DFT results

At the HSE06 level, AlInS<sub>3</sub> [Cc] (remark: without LO-TO splitting) shows a highest-frequency Γ mode without LO–TO splitting of 499 cm-1. According to PBEsol, C<sub>4</sub>CuGaNP<sub>3</sub> [R3m] (remark: doubtful: it relaxed to a cell whose proportions differ from the given one's by over 8%) has a hole effective mass m<sub>h</sub>* harmonically averaged over directions of 2.112 m0, a VRH shear modulus G of 3.79 GPa, a Young's modulus E in the Hill approximation of 10.46 GPa, a Γ-point frequency of the computational cell's topmost phonon branch of 2254 cm-1, an enthalpy of mixing ΔH<sub>mix</sub> from the P-43m end members CuGaC<sub>4</sub>N<sub>4</sub> and CuGaC<sub>4</sub>P<sub>4</sub> of -28.13 meV per atom and a Poisson's ratio ν<sub>H</sub> in the Hill approximation of 0.379.